anisotropic Eliashberg theory in r2SCAN gives AlGeTi6 in #187 a r2SCAN superconducting critical temperature from the anisotropic Eliashberg equations with any spin–orbit coupling (SOC) correction applied of 1.4 K.
anisotropic Eliashberg theory in r2SCAN predicts that S3Sc4 in #166 (spin-orbit: if heavy) has a r2SCAN superconducting critical temperature from the anisotropic Eliashberg equations with any spin–orbit coupling (SOC) correction applied of 0.2 K.
anisotropic Eliashberg theory in r2SCAN gives Pd2Si in #139 a r2SCAN superconducting critical temperature from the anisotropic Eliashberg equations with any spin–orbit coupling (SOC) correction applied of 0.0 K.
anisotropic Eliashberg theory in r2SCAN predicts that GaOTi3 in #63 (spin-orbit: if heavy) has a r2SCAN superconducting critical temperature from the anisotropic Eliashberg equations with any spin–orbit coupling (SOC) correction applied of 3.3 K.
anisotropic Eliashberg theory in r2SCAN predicts that Ba3Al2Ge3 in P-62m (spin-orbit: if heavy) has a r2SCAN superconducting critical temperature from the anisotropic Eliashberg equations with any spin–orbit coupling (SOC) correction applied of 0.1 K.
anisotropic Eliashberg theory in r2SCAN gives GeInNi2 in #11 a r2SCAN superconducting critical temperature from the anisotropic Eliashberg equations with any spin–orbit coupling (SOC) correction applied of 0.0 K.
anisotropic Eliashberg theory in r2SCAN gives La5Zn2O2 in Ima2 a r2SCAN superconducting critical temperature from the anisotropic Eliashberg equations with any spin–orbit coupling (SOC) correction applied of 0.7 K.
anisotropic Eliashberg theory in r2SCAN predicts that SrMgIn3 in I-4m2 has a r2SCAN superconducting critical temperature from the anisotropic Eliashberg equations with any spin–orbit coupling (SOC) correction applied of 0.0 K.